DFT results

## Ag8In3Sn (R3m), uniaxially strained by +3% along [0001]
DFT-HSE06 results
remark: doubtful
mean density of states in a window of roughly ±0.4 eV centred on EF: 0.312 states/eV per atom

## MnFeCo2Pd6 (P21/m), on the lattice of MnFeCo2Ni6
DFT-r2SCAN results
mean density of states in a window of roughly ±0.4 eV centred on EF: 0.587 states/eV per atom
degree of spin polarisation around EF: -49.66 %
largest on-site spin moment: 3.710 μB

## V3AuN (P4/mmm), lattice fixed to that of Mn3AuN
vdW-DF-C09 results
mean density of states in a window of roughly ±0.4 eV centred on EF: 0.939 states/eV per atom

## NiPtTe10 (C2/m)
DFT-HSE06 results
mean density of states in a window of roughly ±0.4 eV centred on EF: 0.297 states/eV per atom

## U3ReO12 (Im-3m), +2.25% (110) biaxial strain, out-of-plane dimension fixed
DFT-r2SCAN results
remark: doubtful: the cells may be in different spin or electronic states, so their differences needn't come from the stated change
mean density of states in a window of roughly ±0.4 eV centred on EF: 0.227 states/eV per atom
degree of spin polarisation around EF: 76.93 %
largest on-site spin moment: 0.456 μB
E(ε) − E(0): 14.02 meV atom⁻¹

## HfSnSi4CGe5 (R3)
DFT (LDA) results
mean density of states in a window of roughly ±0.4 eV centred on EF: 0.447 states/eV per atom

## CoNi4Si10 (C2/m), uniaxially strained by -3% along [001], zero transverse strain
DFT-r2SCAN results
mean density of states in a window of roughly ±0.4 eV centred on EF: 0.187 states/eV per atom
E(ε) − E(0): 13.24 meV atom⁻¹
uniaxial stress (tension positive): -11.22 GPa

## Ti4CoNiAl5 (Pm)
DFT-HSE06 results
mean density of states in a window of roughly ±0.4 eV centred on EF: 0.384 states/eV per atom

## VSiC2 (P3m1), uniaxially strained by +1% along [11-20]
r²SCAN+D3(BJ)-ATM results
mean density of states in a window of roughly ±0.4 eV centred on EF: 0.360 states/eV per atom

## SrMgCoGa2 (P4/mmm), AFM stacking of FM (100) layers
DFT-r2SCAN results
remark: doubtful: the average over energy may be far from the value at the Fermi level itself, and can even change the other way
mean density of states in a window of roughly ±0.4 eV centred on EF: 0.530 states/eV per atom

## Nb3VPt8 (Immm)
TM results
mean density of states in a window of roughly ±0.4 eV centred on EF: 0.547 states/eV per atom

## C2H3HgClN (P2_1/m)
r²SCAN+rVV10 results
mean density of states in a window of roughly ±0.4 eV centred on EF: 0.077 states/eV per atom

## ZnPtAg3 (Cm)
DFT-r2SCAN results
mean density of states in a window of roughly ±0.4 eV centred on EF: 0.297 states/eV per atom

## Cu9Ni2Au (P4/mmm)
DFT-r2SCAN results
mean density of states in a window of roughly ±0.4 eV centred on EF: 0.482 states/eV per atom

## In2GaP3 (C2/m)
DFT-HSE06 results
mean density of states in a window of roughly ±0.4 eV centred on EF: 0.231 states/eV per atom

## Ta2MoWSi2C6 (Cm), +2.4% equibiaxial strain in (001)
DFT-HSE06 results
mean density of states in a window of roughly ±0.4 eV centred on EF: 0.271 states/eV per atom
E(ε) − E(0): 16.29 meV atom⁻¹
avg. in-plane stress (+ = tension): 8.518 GPa